Formula & Theory & Remark & Static dielectric constant \\
\hline
a-In$_{0.6}$W$_{0.2}$Ga$_{0.11}$Al$_{0.09}$O$_{x}$ & r2SCAN & a learned potential made the glass & 14.7 \\